Crystal  Space group  Theory  Adsorption energy of whole H2O in RPBE [eV]  Energy of H2O's fragments side by side in RPBE [eV]
tetragonal Mg₄Cu₃As₄ (0 0 1)  P4̄2m, No. 111  RPBE  -0.61  0.23